Computed values

With rev-vdW-DF2, we obtain for the band of the C-H stretch of CH3 bonded to N (one mode per cell) at the reacting site after the step Hf-O-H* + SiH(NMe2)3 → Hf-O-SiH(NMe2)2* + HNMe2 (earlier: HfCl4 binds at O-H and loses Cl as HCl, then H2O replaces the grafted group's Cl with OH, releasing HCl (three times)) on α-cristobalite SiO2(101) with 4.9 single silanols per nm² (1.6 nm² cell) (remark: such values missed their lab check in r2SCAN+rVV10; the product may have lower forms) a harmonic vibrational wavenumber ν̃ of 2956 1/cm. Calculations on the aqueous cleavage of the Ge-O bond of Ge(SiH3)3-OH (a cluster model of SiGe) by HF with H3O⁺ (3 further explicit waters, etchant at 1 mol/L, its parts already together, associative path) with ωB97M-V/C-PCM//B3LYP-D4 (remark: this method missed its lab check) yield a G(reactant complex) − G(separated reactants) at 25 °C of 8.0 kJ/mol, a Gibbs free energy change for forming the intermediate adduct from the separated reactants at 25 °C of 5.9 kJ/mol and a relative free energy of the product complex (PC) at 25 °C, with the sum of the isolated reactants set to zero of 0.8 kJ/mol. With HSE06, we obtain for Sn on P's site in zinc-blende GaP [F-43m] (charge +1, spin 1, about C3v symmetry, nucleus: Sn with 4 Ga at 2.53 to 2.65 Å, part of the defect and with the most spin) (remark: the ground state is unsure; the isotropic part lacks core polarization) an isotropic ¹¹⁹Sn hyperfine coupling constant A_iso of 275 MHz and a ¹¹⁹Sn dipolar hyperfine coupling T (A∥ = a_iso + 2T) of 162 MHz. Calculations on P42/nmc-phase HfO2 whose cation sites are 6.25% Nd and whose O sites are 1.56% vacant, the vacancies compensating the dopant (film constrained in plane to the (001) net of the polar phase, biaxially strained by 0%, own lowest-energy orientation, alloy modeled by one Hf30Nd2O63 SQS) with r²SCAN (remark: the same calculation in r2SCAN+rVV10 missed its lab check; the tetragonal cell is distorted, and is tetragonal only on average) yield a mean strain-clamped static permittivity, electronic plus ionic of 29.8, a clamped out-of-plane static dielectric constant with the c axis lying in the film plane of 29.4, an ε_min^S (static, smallest principal value) of 25.1, a middle eigenvalue of the static dielectric tensor at fixed strain of 29.2 and a largest principal static relative permittivity ε^S of 35.1. With collision-limit rate theory on ωB97M-V//ωB97X-D3(BJ), we obtain for the gas-phase ligand-exchange reaction TaH2I3 + BH3 → TaH3I2 + BH2I (remark: not checked against measurements; no saddle was found, and the real rate may be far lower; the pair may be trapped as a complex) an upper bound on log10(reaction probability per collision) at 100 °C (high-pressure limit) of -8.5, an upper bound on log10(reaction probability per collision) at 200 °C (high-pressure limit) of -6.3, an upper bound on log10(reaction probability per collision) at 300 °C (high-pressure limit) of -4.9 and an upper bound on log10(reaction probability per collision) at 400 °C (high-pressure limit) of -3.9. Calculations on the etch step (*Si)(*SiH)2Si• + CF4(g) → (*Si)(*SiH)2SiF + CF3(g) (the dangling bond taking F from CF4) on Si(110):H (1 H per top Si) (simulation cell of 1.25 nm²) with HSE06-D3(BJ)//r2SCAN+rVV10 (remark: its k-points omit Γ, so the gap may be too wide) yield a theoretical gap between the highest occupied and lowest unoccupied levels of the thin slab before reaction, including surface states of 1.57 eV, a highest occupied level of the slab relative to the vacuum level before reaction of -5.28 eV, a LUMO level of the slab before the etch step (E_vac = 0) of -3.71 eV, a theoretical band gap of the thin slab at the transition state, including surface states of 1.32 eV, a theoretical electronic gap of the thin product slab (surface states included, no gas-phase products present) of 2.51 eV and a highest occupied orbital energy ε_HOMO of the slab relative to E_vac (post-step, any volatile product removed) of -5.69 eV. Calculations on Mg on Hf's site next to Sc on Hf's site in HfZrO4 [Pc] (an ordered alloy, in its lowest form at each charge) with HSE06 (remark: not checked against measurements) yield a relaxation volume ΔV_rel of the -1 charge state, Fermi energy at the valence band edge of 3.2 Å³, a V_rel (q = -1, EF = CBM) of 1.5 Å³, a dΔE_f/dε for (001) in-plane biaxial strain (positive in tension), q = -1, εF = 0 at the VBM of 24 meV/% and a formation energy strain slope, uniaxial tension ∥ [100], q = -1, EF − E_VBM = 0 of 72 meV/%. With transition-state theory on r2SCAN+rVV10, we obtain for an Ag adatom on bare ZrN(100) (remark: this method missed its lab check on barriers; the program warned about an electronic state) a single-path hopping rate in the most favorable direction at 25 °C of 6e+10 s⁻¹. With r2SCAN+rVV10, we obtain for PH3/β-Si3N4(10-10) with 4.5 NH2 and 4.5 NH per nm² (molecular adsorption, coverage 0.76 nm⁻²) (remark: not checked against measurements) an adsorption energy (negative if bound) of -0.32 eV. Calculations on the (In_Ga–V_N) defect complex in wurtzite GaN [P6_3mc] (lowest-energy configuration for each charge state) with r²SCAN (remark: not checked against measurements) yield a min eig(Pij), elastic dipole tensor, q = +2, EF − E_VBM = 0 (positive for expansion) of 9.1 eV, a middle eigenvalue of the elastic dipole tensor, charge state +2, EF at the valence band maximum (positive for lattice expansion) of 13.5 eV and a maximum principal elastic dipole, charge +2, EF − E_VBM = 0 (positive for expansion) of 16.6 eV. With B3LYP-D4/C-PCM, we obtain for the second transition state in the aqueous cleavage of the B-O bond of B(OH)2-OSi(OH)3 (a cluster model of borosilicate glass) by HF2⁻ (4 further explicit waters, etchant at 1 mol/L, associative path; at this point: B-O breaks and H transfer) a d(B–O) for the bond to the leaving group of 1.994 Å and an imag. freq. (abs. value) of 201 1/cm. With B3LYP-D4/C-PCM, we obtain for the fourth transition state in the aqueous cleavage of the Si-O bond of Si(OSiH3)F2-OSiH3 (a cluster model of SiO2) by water (2 further explicit waters, in pure water, associative path; at this point: Si-O breaks) a d(Si–O) for the bond to the leaving group of 2.274 Å and an imag. freq. (abs. value) of 150 1/cm. Calculations on the SiHCl3* → SiHCl2* + Cl* elementary reaction on Si-terminated NiSi2 ((111) facet) with an Cl precoverage of 8.7 per nm² (in-plane cell area 1.15 nm²) with harmonic transition-state theory on optB88-vdW//rev-vdW-DF2 (remark: the same calculation in rev-vdW-DF2 missed its lab check on clean surfaces' barriers; the barrier may be too high, as the path starts above the reactants' lowest state; the surface itself rearranges; the layer rearranges into a higher form than its reference, and a lower one may exist) yield a log10 of the reactive sticking coefficient at 300 °C, neglecting site blocking by the layer of -26.2. With transition-state theory on RPBE with r2SCAN+rVV10's prefactor, we obtain for a single Co adatom on Cu(111) with Sb in a quarter of its top layer (remark: not checked against measurements; the added element's arrangement is assumed; the prefactor is assumed, and may be tenfold off) an exchange rate per path with a surface atom at 25 °C of 28000 s⁻¹, an exchange rate per path with a surface atom at 100 °C of 1.1e+06 s⁻¹, an exchange rate per path with a surface atom at 250 °C of 7.1e+07 s⁻¹ and an exchange rate per path with a surface atom at 400 °C of 7.2e+08 s⁻¹. With transition-state theory with Eckart tunneling on ωB97M-V//ωB97X-D3(BJ), we obtain for the gas-phase protolysis TaH3Cp2 + PH3 → TaH2(PH2)Cp2 + H2 (remark: this method missed its lab check on rates) a log10 of the high-pressure-limit rate constant (cm³ molecule⁻¹ s⁻¹) at 100 °C of -38.2, a log10 of the high-pressure-limit rate constant (cm³ molecule⁻¹ s⁻¹) at 200 °C of -32.8, a log10 of the high-pressure-limit rate constant (cm³ molecule⁻¹ s⁻¹) at 300 °C of -29.3 and a log10 of the high-pressure-limit rate constant (cm³ molecule⁻¹ s⁻¹) at 400 °C of -26.8. Calculations on monolayer WS2 on a polar monolayer of CuGaP2Se6 (2×2 on 1×1 cells, the polar layer strained to fit, the polar layer's dipole away from WS2, which lies on its side without the Cu) with rev-vdW-DF2 (remark: not checked against measurements; sensitive to the choice of valence shells) yield an interlayer binding energy of 17.34 meV/Å² and a van der Waals gap (distance between facing atomic planes) of 3.360 Å. Calculations on a Zn atom (bonded to 5 O; 3.85 Å from the defect) at an O vacancy holding one H (charge +1; as H on metal; the missing O was bonded to 4 In; nearest metals In at 1.9 Å, In at 2.1 Å, In at 2.4 Å, In at 2.6 Å and In at 3.3 Å) in a-In-Zn-O (cation ratio In:Zn = 2:1) with r²SCAN (remark: such values missed their lab check; a learned potential made the glass; the sign means little, as η is near 1) yield a ⁶⁷Zn quadrupole coupling C_Q (eQV_zz/h) of 18.6 MHz and an electric-field-gradient (EFG) asymmetry η of 0.95. Calculations on H at an interstitial site in a-SnO2 (charge -1, H coordinated to Sn at 1.70 Å, nearest-neighbour O of H at 2.52 Å) with r²SCAN (remark: a learned potential made the glass; this method's wavenumbers just missed their lab check) yield a harmonic ν_max of H of 1957 1/cm and a Bader charge on H of -0.24 e. With r2SCAN ΔSCF, we obtain for a hydroxyl's O at interstitial H (charge -1; with two electrons trapped on metals) in a-In–Ga–Zn–O with cation ratio In:Ga:Zn = 2:1:3 (remark: a learned potential made the glass; without the cell's charged background, about 0.2 eV higher per unit of positive charge; most sites may ionize in a larger cell; some sites aren't minima in HSE06; most sites include a lasting rearrangement of the glass; most sites are probably less stable than at charge +1) a mean shift in O 1s core-electron binding energy (ΔCEBE) across 29 sites, measured from the oxygen average in the defect-free film of 0.95 eV, an O 1s core-level binding energy shift relative to the O average in the defect-free film (minimum over 29 sites) of -0.05 eV, an O 1s chemical shift with respect to the average O 1s binding energy in the defect-free film, highest of 29 sites of 1.91 eV, a chemical shift of the O 1s binding energy with respect to its average in the defect-free film, averaged over the 5 O atoms bound to 2 In and 1 Zn of 0.84 eV, a chemical shift of the O 1s binding energy with respect to its average in the defect-free film, averaged over the 6 O atoms bound to 1 In and 2 Zn of 1.20 eV and a mean O 1s core-level binding-energy shift over the 4 sites bonded to 3 Zn (relative to the O mean in the defect-free film) of 0.90 eV. With B3LYP-D4/C-PCM, we obtain for hydrolysis of the Ti–O bond in the TiO2 cluster model Ti(OH)3-OTi(OH)3 by H2O in aqueous solution (microsolvated by 4 additional waters, hydrolysis in pure water) (remark: this method missed its lab check; the metal has fewer neighbors than in many solids, so may react far more easily than its film; the metal may hold too few waters; ωB97M-V's barriers on metals are below measured ones; forms with a further bridge, which can be much lower, were left out) a Gibbs energy change at 25 °C on going from the structure at the foot of the ωB97M-V barrier to the one at its top of 23.7 kJ/mol. With ωB97X-D3(BJ), we obtain for the insertion ZrCl4(g) + SiHCl(g) → Zr(SiHCl2)Cl3(g) a distance between the Zr and Cl atoms of the reacting bond in the first reactant of 2.31 Å, a Zr–Cl Mayer bond order in the first reactant (reacting bond) of 1.12 and a Zr Hirshfeld charge (first reactant) of 0.63 e. Calculations on MoBr4 adsorbed on Si-terminated Mo3Si(110) precovered with 8.9 Si per nm² (1.35 nm² cell) with optB88-vdW//rev-vdW-DF2 (remark: the same calculation in rev-vdW-DF2 missed its lab check on clean surfaces; an adsorbed state may be short-lived; it may split as it lands) yield a change in adsorbate binding energy from the clean surface (positive = weakened, negative = strengthened) of 1.12 eV. Calculations on Au on Ta's site in ferroelectric LiTaO3 [R3c] with DD-RSH-CAM (remark: a further charge may be stable) yield a lowest stable charge state of -4 e. With LDA on PBEsol geometries, we obtain for randomly placed C atoms on Ru sites in RuSi [Pm-3m] (6.1 per 100 lattice sites, or 12% of the Ru sites) (remark: the lattice partly rebuilt itself on relaxing) a N(EF) of 0.23 states/(eV atom). Calculations on the reaction SiH3CH3* → SiH2CH3* + H* on Si-terminated CoSi2(111) precovered with 9.9 Cl per nm² (1.12 nm² cell) with rev-vdW-DF2 (remark: the layer has a lower arrangement that the search missed; the surface itself rearranges; the layer rearranges into a higher form than its reference, and a lower one may exist; may include a further rebuilding of the surface) yield a Si-H bond length in the transition state (breaking bond) of 1.96 Å, a transition-state imaginary-mode wavenumber with immobile slab atoms, sign dropped of 989 1/cm, a transition-state net Bader charge of the adsorbate of -0.12 e and a zero-point energy correction to the forward activation energy of -0.05 eV. With TASK, we obtain for interstitial O near the interface of amorphous HfO2 on amorphous In2O3 (0.3 Å into the amorphous HfO2 from interface 2, bonded to 1 Hf + 2 O at charge +2, bonded to 3 Hf at charge -2) (remark: one site in one model; a metastable level in HSE06; the glass itself may hold the carrier; includes a wider rearrangement of the stack; not converged with the cell's size; its depth differs with its charge; the same calculation in HSE06 missed its lab check) an E(-1/-2) − EV, with EV of amorphous In2O3 of 0.82 eV. Calculations on Mo5Si3 [I4/mcm] (W5Si3-type phase, stretched in the [100] direction under uniaxial stress conditions) with r²SCAN (remark: not checked against measurements) yield an ε_eng at peak tensile stress of 17.5 %. With DD-r2SCAN, we obtain for a Ru_Ti center in rutile TiO2 [P4_2/mnm] (net spin moment: 3 μB for charge +1, 2 μB for charge 0, metastable defect configuration for charge +1) (remark: depends on the cell's size; such barriers missed their lab check, and real ones can be far lower) a ΔEb for e⁻ capture (Marcus), initial charge state +1 of 0.26 eV. Calculations on cubic rocksalt (B1) ZnO with lithium and yttrium substituting 25% and 25% of the cations, respectively (unstressed, disorder represented by a single Zn24Li12Y12O48 quasirandom cell) with r²SCAN (remark: not checked against measurements) yield an a-axis lattice parameter of 4.436 Å. With r²SCAN, we obtain for an O atom (bonded to 4 In; 3.03 Å from the defect) at an O vacancy (charge 0; the missing O was bonded to 2 In and 1 Zn; nearest metals Zn at 1.7 Å, In at 2.1 Å, In at 2.5 Å, Zn at 2.7 Å and In at 3.0 Å) in a-In-Zn-O (cation ratio In:Zn = 5:1) (remark: such values missed their lab check; a learned potential made the glass; it may ionize in a larger cell) a ¹⁷O quadrupole coupling constant (C_Q) of 2.91 MHz and an electric-field-gradient (EFG) asymmetry η of 0.35. With one-shot HSE06 on r2SCAN+rVV10 orbitals and geometries, we obtain for a 4-cation-layer (0001) free-standing slab of La2O3 in the hexagonal P-3m1 phase (2 added peroxo O on every face per 53 Å² cell, 2×2 surface cell, indices w.r.t. the 3.9 × 3.9 × 6.1 Å cell) (remark: not checked against measurements) a surface energy σ (mean of both faces, relative to the crystal and free O2 at 0 K) of 0.76 J m-2, an energy referenced to the bulk hexagonal (P-3m1) phase and gaseous O2 at 0 K of 316.4 meV per cation, a ΔE per O added as peroxide (from bare film + O2, ΔE < 0 favourable) of 0.061 eV and an ionization energy shift with respect to the bare film (referenced to the bulk band edge, average of both faces) of -0.17 eV. Calculations on a surface Zn atom (bonded to 2 F and 2 O, and to F of the adsorbate; 1.3 Å below the adsorbate-free surface's top heavy atom) beside reacted XeF2 (split into FXe (on O) and F (on Zn)) on wurtzite ZnO(10-10) fluorinated to 11.9 F/nm² (surface concentration Γ = 0.75 nm⁻²) with HSE06 ΔSCF on r2SCAN+rVV10 geometries (remark: its lab check passed, but had no case like this; the surface is metastable, as it has a lower form; its calibration, in a metal, may not carry over; other products may be lower) yield a Zn 2p3/2 core ionization energy (relative to the vacuum level of the surface with no adsorbate, calibrated using one experimental peak) of 1028.86 eV.